Q: What does hybrid DFT (HSE06) give for SnSiGe2O8 (P2, monoclinic) (remark: doubtful: it includes the strain energy of another functional's geometry)?
A: The SnGe3O8–SnSi3O8 mixing energy (P2 endmembers as reference) is -7.011 meV atom⁻¹.